Compound & Space group & Case & Method & Remark & Result & experimental value \\
\hline
monoclinic sodium carbonate & - & - & GGA-PBEsol & doubtful & harmonic mean of the directional hole effective masses 2.946 mₑ & - \\
Rb$_2$Na$_4$Fe$_2$O$_5$ & P4$_2$/mnm & - & PBE+U & - & formation energy -1.52 eV atom⁻¹ & - \\
HgAl3 & P-6m2 & - & DFT-LDA & - & mean atomic volume 17.5 Å^3/atom & - \\
TaSi$_3$C$_2$Ge$_2$ & P3m1 & - & PET-MAD-S 1.6 (machine-learned potential) & - & second-order elastic constant C$_{11}$ 207.3 GPa; second-order elastic constant C$_{12}$ 118.1 GPa; second-order elastic constant C$_{13}$ 113.0 GPa; second-order elastic constant C$_{33}$ 112.4 GPa; second-order elastic constant C$_{44}$ -96.14 GPa & - \\
monoclinic gallium(III) sulfide & Cc & - & GGA-PBE & - & theoretical E$_g$^dir 1.742 eV & band gap 2.8 eV \\
ZnGeO2 & Cmc21 & - & GGA-PBE & - & conduction-band effective mass 0.36 mₑ & - \\
CoFe & P-6m2 & +2% uniaxial strain along [0001], other dimensions held & PET-OMAD-S (machine-learned potential) & - & energy difference ΔE with respect to the unstrained lattice 6.578 meV atom⁻¹; σ$_{uniaxial}$ (tensile > 0) 10.43 GPa & - \\
Sn$_2$Ge$_3$Si$_3$ & P3m1 & under 2 GPa pressure & GGA-PBEsol & - & lattice parameter along the a axis 4.041 angstrom; c-axis lattice parameter 13.38 angstrom; crystal density 4.735 g/cc; average nearest-neighbor distance 2.455 angstrom & - \\